DFT results

[rVV10] MoSe₆Zr₂ (C2/m) (remark: not the ground state): calculated density = 5.725 g/cm3, mean distance to the closest neighbouring atom = 2.664 angstrom, a = 19.16 angstrom, cell parameter along the b axis = 3.682 angstrom, c lattice constant = 6.186 angstrom, interaxial angle β in the conventional cell = 90.15 °